Calculated properties

With transition-state theory on optB88-vdW//r2SCAN+rVV10, we obtain for tetrakis(dimethylamido)hafnium adsorbed on a full inhibitor layer of 2,2,6,6-tetramethyl-3,5-heptanedione (enol) (bound by Hthd + OH* → C11H19O2* + H2O; 1.4 per nm²), less one molecule per cell, on amorphous SiO2 surface with an OH density of 4.1 nm⁻² (at a gas pressure of 10 Pa, in a 1.45 nm² simulation cell) (remark: not checked against measurements; one patch of a glass that a learned potential made; the slab has a lower form; with estimated vibrations) a common logarithm of the fraction of sites occupied by the intact molecule at equilibrium at 250 °C, disregarding reactions of -5.5.